r2SCAN meta-GGA predicts that AlGaTeO6 [P4_2nm, No. 102] has a mean atoms-in-molecules (AIM) basin volume for Ga of 6.8 Å^3, a mean atoms-in-molecules (AIM) basin volume for Al of 3.2 Å^3, a mean atoms-in-molecules (AIM) basin volume for Te of 8.3 Å^3 and a mean atoms-in-molecules (AIM) basin volume for O of 11.9 Å^3.

r²SCAN + spin-orbit coupling gives RbCd3Br7 [C2/m] a spin splitting of the valence band of 0.00 meV, a linear spin-splitting coefficient for holes of 0.00 eV Å, a spin splitting of the conduction band of 0.00 meV and a linear spin-splitting coefficient of the conduction band of 0.00 eV Å.

HSE06 hybrid DFT predicts that CaP7 [P2_1/c, No. 14] has a calculated electronic band gap of 1.62 eV.

r2SCAN meta-GGA gives Cu2PtPd9 [P4/mmm, No. 123] an incompressibility of 185 GPa.

r2SCAN meta-GGA gives Pt3RuTh2Si4 [P-4m2, No. 115] a real part of the dielectric function at 633 nm of 10 and an ε2 at 633 nm of 21.

r²SCAN+rVV10 gives RhBa6O [P-31m, No. 162] an enthalpy of formation of -0.73 eV per atom.

r2SCAN meta-GGA predicts that CsNF6 [R-3m, No. 166] has an average volume per atom of 16.0 Å^3/atom.

HSE06 hybrid DFT predicts that Na2RbH3 [Immm, No. 71] has a calculated lowest direct bandgap of 4.18 eV and a calculated energy gap including spin-orbit interaction of 4.06 eV.

r²SCAN + spin-orbit coupling gives KLiCeBr6 [P-31c] a spin splitting of the valence band of 0.00 meV, a linear spin-splitting coefficient for holes of 0.00 eV Å, a spin splitting of the conduction band of 0.00 meV and a linear spin-splitting coefficient of the conduction band of 0.00 eV Å.

r²SCAN+U predicts that VTl2KF6 [P2_1/c, No. 14] has a ΔE_hull of 0.0 meV per atom, a density ρ of 5.78 g/cm³ and a spin-orbit-corrected formation energy per atom of -2.672 eV per atom.

r2SCAN meta-GGA gives MoPt2Cu [Pmmm] a density of electronic states at εF of 0.55 per eV per atom.

r2SCAN meta-GGA gives Sr3LaAg4 [P4/mmm] a nearest-neighbour La–Ag distance of 3.25 Å and a nearest-neighbour Sr–Ag distance of 3.36 Å.

r²SCAN+rVV10 predicts that Ca6P3F [Cmc21] has a nearest-neighbour Ca–F distance of 2.31 Å and a nearest-neighbour Ca–P distance of 2.84 Å.

r2SCAN meta-GGA gives SnFeOS [P4/nmm, No. 129] a 3d-projected local density of states at the Fermi level per eV per iron atom of 0.61, a 5s-projected local density of states at the Fermi level per eV per tin atom of 0.069, a 5p-projected local density of states at the Fermi level per eV per tin atom of 0.063, a 2p-projected local density of states at the Fermi level per eV per oxygen atom of 0.040 and a 3p-projected local density of states at the Fermi level per eV per sulfur atom of 0.11.

r2SCAN meta-GGA gives Y3RhPt2Zn3 [P-62m] an interband contribution to ε2 at 3 eV of 12 and an interband contribution to ε2 at 5 eV of 6.6.

r2SCAN meta-GGA gives KHgAsO4 [I-4] a nearest-neighbour As–O distance of 1.70 Å, a nearest-neighbour Hg–O distance of 2.24 Å and a nearest-neighbour K–O distance of 2.63 Å.

r²SCAN+rVV10 gives BiTbCl6 [C2, No. 5] an electron mass parallel to the b-axis of 5.4 m_0, an effective electron mass at 9° to the a* axis of 6.1 m_0 and a me* (9° from [001]) of 11 m_0.

r2SCAN meta-GGA predicts that RuNa2TeO6 [R3, No. 146] has a ΔE_hull of 0.0 meV per atom, an atomization energy per atom of 4.24 eV per atom, a density ρ of 4.88 g/cm³ and a spin-orbit-corrected formation energy per atom of -1.452 eV per atom.

r2SCAN meta-GGA gives Hf2Ni3P3 [Pnma] a bulk resistivity times mean free path along the axis where the product is largest of 29.6 ×10⁻¹⁶ Ω m².

r2SCAN meta-GGA predicts that RhNi2Ge [Fmmm, No. 69] has a bare plasma frequency ωpl of 2.60 eV, a root-mean-square Fermi velocity of 2.51 ×10⁵ m/s, a figure of merit ρ0λ of 20.4 ×10⁻¹⁶ Ω m², a smallest intraband plasma frequency of 2.07 eV, a ħω_p (max) of 2.90 eV and a ρ × λ (best axis) of 16.5 ×10⁻¹⁶ Ω m².

r2SCAN meta-GGA gives Ti4NbSiSb2 [I4/mcm] an antimony electric field gradient (Vzz) of 14.9 ×10²¹ V/m², an EFG asymmetry parameter η at the Sb site of 0.45, a magnitude of the Sb quadrupole coupling constant of 195 MHz and a frequency of the uppermost Sb NQR line of 56.5 MHz.

r2SCAN meta-GGA predicts that IrAsSe [Pca2_1, No. 29] has a mean atoms-in-molecules (AIM) basin volume for Ir of 18.1 Å^3, a mean atoms-in-molecules (AIM) basin volume for As of 16.3 Å^3 and a mean atoms-in-molecules (AIM) basin volume for Se of 19.0 Å^3.

r²SCAN+rVV10 predicts that CoLa4Sb2 [I4/mmm, No. 139] has a cobalt electric field gradient (Vzz) of -13.8 ×10²¹ V/m², an EFG asymmetry parameter η at the Co site of 0.00, a magnitude of the Co quadrupole coupling constant of 140 MHz, a frequency of the uppermost Co NQR line of 29.9 MHz, an antimony electric field gradient (Vzz) of -2.74 ×10²¹ V/m² and an EFG asymmetry parameter η at the Sb site of 0.00.

HSE06 hybrid DFT predicts that PbZn2B2O6 [Pccn, No. 56] has a calculated lowest direct bandgap of 5.11 eV, a calculated energy gap including spin-orbit interaction of 4.88 eV and a calculated direct band gap with SOC of 4.92 eV.